PtAl2 (platinum dialuminide) (Fm-3m, no. 225), diffusion of interstitial S, at rest S takes a site of Pt and pushes that atom out, under 1 bar of S2, as if the solution stayed dilute and no compound formed
functional: RPBE + harmonic transition-state theory on rescaled r²SCAN geometries and vibrations
remark: not checked against measurements; the lowest interstitial has a host atom off its site, which may take a high barrier to reach; in the undisturbed crystal it would dissolve less, bind to vacancies much more strongly and perhaps move faster; beyond the dilute limit, so only a formal value
base-10 logarithm of the permeability in atoms per meter per second at 100 °C: -4.1
base-10 logarithm of the permeability in atoms per meter per second at 400 °C: 5.6

Ti (titanium) (P63/mmc, no. 194), diffusion of interstitial He, in the fastest direction, along [001], under 1 bar of He, as if the solution stayed dilute and no compound formed
functional: r²SCAN + harmonic transition-state theory
remark: not checked against measurements
base-10 logarithm of the permeability in atoms per meter per second at 100 °C: -26.5
base-10 logarithm of the permeability in atoms per meter per second at 400 °C: -7.0
base-10 logarithm of the permeability in atoms per meter per second at 800 °C: 2.2

RuSi (Pm-3m), I migration by the interstitial mechanism, at rest I takes a site of Si and pushes that atom out, under 1 bar each of HI and H2, as if the solution stayed dilute and no compound formed
functional: r²SCAN+rVV10 + harmonic transition-state theory on rescaled r²SCAN geometries and vibrations
remark: not checked against measurements; the small cell strains the interstitial, raising its energy; the small cell strains the saddle, raising its energy; one saddle of the network is mostly a move of host atoms, with an assumed prefactor
base-10 logarithm of the permeability in atoms per meter per second at 100 °C: -176.7
base-10 logarithm of the permeability in atoms per meter per second at 400 °C: -90.5
base-10 logarithm of the permeability in atoms per meter per second at 800 °C: -50.4

RhAl (Pm-3m), S migration by the interstitial mechanism, under 1 bar of S2, as if the solution stayed dilute and no compound formed
functional: PBEsol + harmonic transition-state theory on rescaled r²SCAN geometries and vibrations
remark: not checked against measurements; the small cell strains the interstitial, raising its energy; the small cell strains the saddle, raising its energy
base-10 logarithm of the permeability in atoms per meter per second at 100 °C: -51.9
base-10 logarithm of the permeability in atoms per meter per second at 400 °C: -21.0
base-10 logarithm of the permeability in atoms per meter per second at 800 °C: -6.6